Within r2SCAN, spinel CoRh₂S₄ is found to have a highest magnetic moment on any atom of 2.11 μ_B, a μ_0M of 0.00 T and a lowest energy among non-FM spin configurations, referenced to FM of -101.4 meV per magnetic atom. monoclinic Cl8 O2 Se4 Te3 W2 (No. 9) was studied in r²SCAN+rVV10, where its highest magnetic moment on any atom equals 0.29 μ_B, its μ_0M equals 0.00 T and its lowest energy among non-FM spin configurations, referenced to FM equals -3 meV per magnetic atom. Within r2SCAN, cubic Fe1 Li1 Ni2 (No. 225) is found to have a highest magnetic moment on any atom of 3.18 μ_B, a μ_0M of 1.23 T, an absolute spin polarisation at the Fermi level of 50 % and a lowest energy among non-FM spin configurations, referenced to FM of 121 meV per magnetic atom. orthorhombic Gd1 Mn2 N1 P1 (No. 63) was studied in r2SCAN, where its highest magnetic moment on any atom equals 6.94 μ_B, its μ_0M equals 0.00 T, its absolute spin polarisation at the Fermi level equals 0.0 % and its lowest energy among non-FM spin configurations, referenced to FM equals -138 meV per magnetic atom. Within r2SCAN, monoclinic As2 Fe2 Na1 (No. 6) is found to have a highest magnetic moment on any atom of 2.85 μ_B, a μ_0M of 0.00 T, an absolute spin polarisation at the Fermi level of 0.0 % and a lowest energy among non-FM spin configurations, referenced to FM of -291 meV per magnetic atom. Within r²SCAN+U, rhombohedral F15 Hf2 Sc1 V2 (No. 161) (remark: the magnetic order is undecided) is found to have a highest magnetic moment on any atom of 2.27 μ_B, a μ_0M of 0.00 T and a lowest energy among non-FM spin configurations, referenced to FM of -1 meV per magnetic atom. Within PBE, rhombohedral Cu1 F3 (No. 167) is found to have a highest magnetic moment on any atom of 0.85 μ_B, a μ_0M of 0.00 T and a lowest energy among non-FM spin configurations, referenced to FM of -117 meV per magnetic atom. Sr2FeRuO6 (C2/m) was studied in r2SCAN, where its highest magnetic moment on any atom equals 3.78 μ_B, its μ_0M equals 0.00 T and its lowest energy among non-FM spin configurations, referenced to FM equals -90 meV per magnetic atom. Within PBE+U, monoclinic Cr1 F5 V1 (No. 15) is found to have a highest magnetic moment on any atom of 3.08 μ_B, a μ_0M of 0.00 T and a lowest energy among non-FM spin configurations, referenced to FM of -3 meV per magnetic atom. Experimentally, it has a saturation moment per atom of 0.123 μB. Within r2SCAN, orthorhombic F1 O5 Rh1 V2 (No. 31) (remark: the magnetic order is undecided) is found to have a highest magnetic moment on any atom of 0.81 μ_B, a μ_0M of 0.25 T, an absolute spin polarisation at the Fermi level of 100 % and a lowest energy among non-FM spin configurations, referenced to FM of 3.5 meV per magnetic atom. Within r²SCAN+rVV10, rhombohedral Na1 Se2 V1 (No. 166) is found to have a highest magnetic moment on any atom of 1.89 μ_B and an absolute spin polarisation at the Fermi level of 100 %. rhombohedral F3 Na1 Ni1 (No. 146) was studied in r2SCAN, where its highest magnetic moment on any atom equals 1.69 μ_B, its μ_0M equals 0.00 T and its lowest energy among non-FM spin configurations, referenced to FM equals -75 meV per magnetic atom. Experiment gives F3 Na1 Ni1 (orthorhombic, Pnma) an ordered moment of 2 μB (for Ni, 4.2 K). Experiment gives F3 Na1 Ni1 (phase not stated) a saturation moment per atom of 0.0118 μB (in a saturating field, 77 K, weak ferromagnetic moment of canted antiferromagnet). rhombohedral H5 Mn2 Ni6 (No. 166) was studied in r2SCAN, where its highest magnetic moment on any atom equals 3.39 μ_B, its μ_0M equals 1.22 T, its absolute spin polarisation at the Fermi level equals 0.0 % and its lowest energy among non-FM spin configurations, referenced to FM equals 14 meV per magnetic atom. Within r2SCAN, EuMnSi (P63/mmc) is found to have a highest magnetic moment on any atom of 6.76 μ_B, a μ_0M of 0.00 T, an absolute spin polarisation at the Fermi level of 0.0 % and a lowest energy among non-FM spin configurations, referenced to FM of -62 meV per magnetic atom. Within r²SCAN+rVV10, tetragonal Bi2 Cl7 Cs9 Mn2 (No. 139) is found to have a highest magnetic moment on any atom of 4.39 μ_B, a μ_0M of 0.00 T and a lowest energy among non-FM spin configurations, referenced to FM of -196 meV per magnetic atom. Within r²SCAN+rVV10, tetragonal Cl5 K1 Mn1 Tl2 (No. 123) is found to have a highest magnetic moment on any atom of 4.30 μ_B, a μ_0M of 0.00 T and a lowest energy among non-FM spin configurations, referenced to FM of -73 meV per magnetic atom. tetragonal Au1 Fe1 Pd2 (No. 139) was studied in r2SCAN, where its highest magnetic moment on any atom equals 3.52 μ_B, its μ_0M equals 0.77 T, its absolute spin polarisation at the Fermi level equals 37 % and its lowest energy among non-FM spin configurations, referenced to FM equals 103 meV per magnetic atom. Within PBE, CuAl3O6 (R3) is found to have a highest magnetic moment on any atom of 0.91 μ_B, a μ_0M of 0.00 T and a lowest energy among non-FM spin configurations, referenced to FM of -1 meV per magnetic atom. hexagonal Fe3 Ga3 Sc2 Se12 (No. 173) was studied in r2SCAN (remark: the magnetic order is undecided), where its highest magnetic moment on any atom equals 3.52 μ_B, its μ_0M equals 0.12 T and its lowest energy among non-FM spin configurations, referenced to FM equals -291 meV per magnetic atom. tetragonal Mg1 O6 Os2 (No. 136) was studied in r2SCAN, where its highest magnetic moment on any atom equals 1.03 μ_B, its μ_0M equals 0.00 T and its lowest energy among non-FM spin configurations, referenced to FM equals -145 meV per magnetic atom. lizardite-type Co₃Si₂O₅(OH)₄ (No. 157) was studied in r²SCAN+U+rVV10 (remark: the magnetic order is undecided), where its highest magnetic moment on any atom equals 2.61 μ_B, its μ_0M equals 0.59 T and its lowest energy among non-FM spin configurations, referenced to FM equals 0.0 meV per magnetic atom. Within r²SCAN+U, orthorhombic Cr2 O3 (No. 70) is found to have a highest magnetic moment on any atom of 2.41 μ_B, a μ_0M of 0.00 T and a lowest energy among non-FM spin configurations, referenced to FM of -62 meV per magnetic atom. Experimentally, Cr2 O3 (corundum, R-3c) has an ordered moment of 2.76 μB (for Cr, extrapolated to 0 K). cubic Co6 Pb1 Y12 (No. 204) was studied in r2SCAN, where its highest magnetic moment on any atom equals 0.96 μ_B, its μ_0M equals 0.01 T, its absolute spin polarisation at the Fermi level equals 3 % and its lowest energy among non-FM spin configurations, referenced to FM equals 23 meV per magnetic atom. Within PBE, PaUTiO6 (Pc) is found to have a highest magnetic moment on any atom of 1.71 μ_B, a μ_0M of 0.31 T, an absolute spin polarisation at the Fermi level of 100 % and a lowest energy among non-FM spin configurations, referenced to FM of 19 meV per magnetic atom. Within PBE, double perovskite La₂NiOsO₆ is found to have a highest magnetic moment on any atom of 1.38 μ_B, a μ_0M of 0.00 T and a lowest energy among non-FM spin configurations, referenced to FM of -22 meV per magnetic atom. tetragonal H3 Pu1 (No. 139) was studied in r2SCAN, where its highest magnetic moment on any atom equals 4.36 μ_B, its μ_0M equals 0.00 T, its absolute spin polarisation at the Fermi level equals 0.0 % and its lowest energy among non-FM spin configurations, referenced to FM equals -7 meV per magnetic atom. monoclinic Cl3 Mn1 (No. 12) was studied in r²SCAN+U, where its highest magnetic moment on any atom equals 3.74 μ_B, its μ_0M equals 0.00 T and its lowest energy among non-FM spin configurations, referenced to FM equals -18 meV per magnetic atom. Within r²SCAN+U, Cs4NiO5 (P-1) (remark: the magnetic order is undecided) is found to have a highest magnetic moment on any atom of 0.84 μ_B, a μ_0M of 0.05 T and a lowest energy among non-FM spin configurations, referenced to FM of 0.0 meV per magnetic atom. orthorhombic Co1 F7 Fe1 K1 (No. 74) was studied in r²SCAN+U, where its highest magnetic moment on any atom equals 3.92 μ_B, its μ_0M equals 0.08 T and its lowest energy among non-FM spin configurations, referenced to FM equals -96 meV per magnetic atom. tetragonal Co1 Fe1 Ir2 (No. 123) was studied in r²SCAN+rVV10, where its highest magnetic moment on any atom equals 3.17 μ_B, its μ_0M equals 0.00 T, its absolute spin polarisation at the Fermi level equals 0.0 % and its lowest energy among non-FM spin configurations, referenced to FM equals -129 meV per magnetic atom. orthorhombic Fe3 O8 Sr3 (No. 65) was studied in r2SCAN, where its highest magnetic moment on any atom equals 3.42 μ_B, its μ_0M equals 0.00 T, its absolute spin polarisation at the Fermi level equals 0.0 % and its lowest energy among non-FM spin configurations, referenced to FM equals -47 meV per magnetic atom. orthorhombic Np1 Te2 (No. 71) was studied in r2SCAN, where its highest magnetic moment on any atom equals 3.93 μ_B, its μ_0M equals 0.00 T and its absolute spin polarisation at the Fermi level equals 0.0 %.